crystal	case	method	remark	electronic reaction energy [eV]	reaction free energy with each gas at 1 bar (200 °C) [eV]	reaction free energy with each gas at 1 bar (300 °C) [eV]	reaction free energy with each gas at 1 bar (400 °C) [eV]
the reaction Rh(acac)(CO)2(g) + 21/2 O3(g) → Rh(s) + 4 CO2(g) + 3 CO(g) + 21/2 O2(g) + 7/2 H2O(g)	acac: acetylacetonate	rev-vdW-DF2	this method missed its lab check, putting depositions too far uphill	-32.79	-39.39	-40.75	-42.08
reaction 2 Ni(CH2CHCH2)2(g) + 3 Al(CH3)3(g) → Ni2Al3(s) + 21/2 C2H2(g) + 13 H2(g)	-	rev-vdW-DF2	this method missed its lab check, putting depositions too far uphill	23.51	9.62	7.32	4.98
reaction 27/4 CoSi2(s) + Co(CO)3(NO)(g) → 1/4 Si3N4(s) + 31/4 CoSi(s) + 2 SiO2(s) + 3 SiC(s)	-	rev-vdW-DF2	this method missed its lab check, putting depositions too far uphill	-16.10	-14.15	-13.77	-13.37
reaction Ru(PhEt)(chd)(g) + 8 NH3(g) → Ru(s) + C6H6(g) + 8 HCN(g) + 14 H2(g)	PhEt: ethylbenzene, chd: 1,3-cyclohexadiene	r2SCAN+rVV10//rev-vdW-DF2	this method missed its lab check, putting depositions too far uphill	19.28	6.97	5.08	3.16